Computed values

When trigonal GeBi4Te7 in P-3m1, #164 (-0.8% uniaxial strain along [11-20]) is calculated with optB86b-vdW, the elastic strain energy is 0.339 meV/atom and the uniaxial normal stress (compression negative) is -0.405 GPa. When hexagonal BeHg2STe2 in P63mc, #186 is calculated with r²SCAN, the enthalpy of formation is -0.3 eV per atom.